Calculated properties

Within hybrid DFT (HSE06), monoclinic Cd2 Mg1 S2 Se2 Zn1 in Pm, no. 6 (remark: doubtful: it includes the strain energy of another functional's geometry) is found to have an energy of mixing from CdZnSSe and CdMgSSe in the Pm structure of -10.37 meV/atom.